## the reaction CHCCHCHCC* → CCHCHCC* + CH* on Ru(10-11)
r²SCAN+rVV10//rev-vdW-DF2 results
remark: not checked against measurements
surface reaction energy ΔE, each adsorbate in its own cell: -0.61 eV

## surface reaction Al(CH3)2Cl2(ads) + Rh(CO)2(ads) → Rh(CH3)(CO)2(ads) + Al(CH3)Cl2(ads) on Al/Rh-terminated RhAl(110)
RPBE//rev-vdW-DF2 results
remark: this method puts whole depositions too far uphill
surface reaction energy ΔE, each adsorbate in its own cell: 0.05 eV

## CH3CH2CH2CH* decomposition to CH3CH2CH2C* + H* on the Si termination of C49-TiSi2(021) in the a < c < b cell setting
rev-vdW-DF2 results
remark: not checked against measurements
surface reaction energy ΔE, each adsorbate in its own cell: -0.30 eV

## bare molybdenum(110), reaction Hf(NMe2)4 → C8H23HfN4* + H* (by C-H scission; Hf(NMe2)4 = tetrakis(dimethylamido)hafnium) at a full inhibitor layer of ethanol (bound by EtOH → C2H5O* + ½ H2; 5.9 per nm²), in-plane cell area 1.54 nm²
r²SCAN+rVV10 results
remark: not checked against measurements
reaction energy before product desorption, relative to the separated reactants: 0.01 eV

## amorphous SiC:H with a hydrogen content of 42 at.% (simulation cell Si40C44H60), reaction Si-Si + H2O → Si-OH + H-Si of one molecule with one Si-Si bond, at one 2.49 Å bond picked for a low product, with the attacked Si bonded to 1 H, 2 C and 1 Si, and the leaving Si to 3 C and 1 Si at angles of 98°, 107° and 135° to the bond
PBE0-D3(BJ) on r²SCAN+rVV10 geometries results
remark: the same calculation in r2SCAN+rVV10 missed its lab check on reaction energies; the glass is a bond-switching model
energy of reaction from the separated gas molecule and glass, negative when energetically favored: -1.42 eV

## reaction H2* + Cl* → HCl* + H* on Rh(111) precovered with 6.0 I per nm², slab cell with a surface area of 1.01 nm²
r²SCAN+rVV10//rev-vdW-DF2 results
remark: not checked against measurements; the slab's lower magnetic state isn't used
surface reaction energy ΔE, each adsorbate in its own cell: 0.44 eV

## the reaction WOI* → WO* + I* on Si-terminated tetragonal WSi2(112)
rev-vdW-DF2 results
remark: this method puts whole depositions too far uphill
surface reaction energy ΔE, each adsorbate in its own cell: 0.16 eV

## the reaction CH3NC(CH3)NCH2* → CH3NC(CH3)NCH* + H* on Co(0001)
rev-vdW-DF2 results
remark: not checked against measurements
surface reaction energy ΔE, each adsorbate in its own cell: -0.24 eV

## the reaction IrCp(CO)2* + H* → Ir(CO)2* + CpH* on Al/Ir-terminated IrAl(110)
rev-vdW-DF2 results
remark: this method puts whole depositions too far uphill
surface reaction energy ΔE, each adsorbate in its own cell: -0.29 eV

## dissociation of adsorbed RuCl(CO)3 into adsorbed RuCl(CO)2 and CO on the Al-terminated RuAl(100) surface
r²SCAN+rVV10//rev-vdW-DF2 results
remark: this method puts whole depositions too far uphill
surface reaction energy ΔE, each adsorbate in its own cell: 0.20 eV

## Si(100)-(2×1), with one H on each dimer atom, etch step (*Si)SiCl3 → *SiCl + SiCl2(g) (SiCl2 leaving; once the site has reacted with 2 HCl), 1.18 nm² cell
rev-vdW-DF2//r²SCAN+rVV10 results
remark: not checked against measurements
reaction energy to the adsorbed products, before desorption: 1.23 eV

## hydroxylated wurtzite ZnO(0001), with 5.6 bridging OH per nm², reaction O-ZnEt* + O3 → O-Zn(CH2CH2-OOOH)* (oxidant's insertion; following O-H* + ZnEt2 → O-ZnEt* + C2H6; the grafted Zn is bonded to one O and one OH of the surface), 1.08 nm² cell
rev-vdW-DF2//r²SCAN+rVV10 results
remark: not checked against measurements; the polar slab has an unscreened field
energy of reaction, from isolated reactants to product: -2.06 eV
reaction energy relative to the separated reactants, product at the best site found: -2.56 eV

## amorphous Si3N4 with 4.3 NH2 and 4.3 NH per nm², reaction RuCpEt(CO)2 → Ru(C5H5)Et(CO)* + CO (RuCpEt(CO)2 = dicarbonyl(cyclopentadienyl)(ethyl)ruthenium), 1.16 nm² cell
r²SCAN+rVV10 results
remark: not checked against measurements; its edge-sharing tetrahedra may be unusually reactive; one patch of a glass that a learned potential made; the slab has a lower form
reaction energy before product desorption, relative to the separated reactants: 0.47 eV
reaction energy including product desorption, relative to the separated reactants: 0.75 eV
by-product desorption energy: 0.28 eV

## reaction MoO2Cl2* + Si* → MoO2Cl* + SiCl* on Si-terminated hexagonal MoSi2(10-11)
rev-vdW-DF2 results
remark: this method puts whole depositions too far uphill
surface reaction energy ΔE, each adsorbate in its own cell: -0.30 eV

## dissociation of SiH2N(C(CH3)(NCH3))(CH3)* into Me-amd* and SiH2* on Ni(111), Me-amd: N,N'-dimethylacetamidinate
r²SCAN+rVV10//rev-vdW-DF2 results
remark: not checked against measurements
surface reaction energy ΔE, each adsorbate in its own cell: -0.04 eV

## amorphous SiO2 with 4.1 OH per nm², reaction O-H* + AlMe3 → O-AlMe2* + CH4 (AlMe3 = trimethylaluminium), 1.45 nm² cell
ωB97M-V//r²SCAN+rVV10 results
remark: not checked against measurements; one patch of a glass that a learned potential made; the slab has a lower form
reaction energy before product desorption, relative to the separated reactants: -2.61 eV
reaction energy including product desorption, relative to the separated reactants: -2.39 eV
by-product desorption energy: 0.22 eV

## BH3* → BH2* + H* on Cu(111)
rev-vdW-DF2 results
remark: not checked against measurements
surface reaction energy ΔE, each adsorbate in its own cell: 0.46 eV

## bilayer-stepped 4H-SiC(0001), otherwise H-saturated, reaction H2O(g) → OH* + H* (dissociative adsorption; OH goes to the Si atom and H to the C atom) at an atom of a step's edge and the lower terrace's nearest (bare C and bare Si), in-plane supercell area 2.62 nm²
rev-vdW-DF2//r²SCAN+rVV10 results
remark: not checked against measurements
energy of reaction, from isolated reactants to product: -4.52 eV

## splitting of chemisorbed CH3N(CH3)CH2CHNCH3 into adsorbed CH3N(CH3)CH2CNCH3 and a hydrogen adatom on Si-terminated CoSi2(111)
RPBE//rev-vdW-DF2 results
remark: not checked against measurements
surface reaction energy ΔE, each adsorbate in its own cell: -0.18 eV

## bare W(110), reaction Si2Cl6 → Si(SiCl3)Cl2* + Cl* at a full inhibitor layer of (dimethylamino)trimethylsilane (bound by SiMe3(NMe2) → SiC5H14N* + ½ H2; 2.0 per nm²), less one molecule per cell,, 1.48 nm² cell
optB88-vdW//r²SCAN+rVV10 results
remark: not checked against measurements; other bonds change too
reaction energy before product desorption, relative to the separated reactants: -5.72 eV

## ligand dissociation step on Al-terminated gamma-TiAl(110) (Al(CH3CH(CH3)O)I2* → AlI2* + CH3CH(CH3)O*)
r²SCAN+rVV10//rev-vdW-DF2 results
remark: this method puts whole depositions too far uphill; the slab's lower magnetic state isn't used
surface reaction energy ΔE, each adsorbate in its own cell: 0.39 eV

## amorphous-phase Y2O3, reaction Y-O + H2O → Y-OH + H-O of one molecule with one Y-O bond, one bond selected for low E_TS, r = 2.32 Å, CN(attacked Y) = 6 O, CN(leaving O) = 3 Y, θ(Y–O–Y) = 96° and 131° relative to the bond
rev-vdW-DF2 on r²SCAN+rVV10 geometries results
remark: the same calculation in r2SCAN+rVV10 missed its lab check on reaction energies; a learned potential made the glass; other bonds change too; the search is unsure in glasses with a metal; the molecule falls apart with no barrier
energy of reaction from the separated gas molecule and glass, negative when energetically favored: -1.14 eV

## H-H bond scission in adsorbed H2 to give 2 H* on Ir(111) precovered by 15.5 Zn nm⁻², slab cell with a surface area of 1.03 nm²
optB88-vdW//rev-vdW-DF2 results
remark: not checked against measurements
surface reaction energy ΔE, each adsorbate in its own cell: 0.93 eV

## the reaction cyclo[C(CH2CH3)(SiI2)CHCHCHCH]* → cyclo[C(CH2CH3)(SiI)CHCHCHCH]* + I* on Si-terminated IrSi(011) (axes b < a < c)
r²SCAN+rVV10//rev-vdW-DF2 results
remark: not checked against measurements
surface reaction energy ΔE, each adsorbate in its own cell: -0.07 eV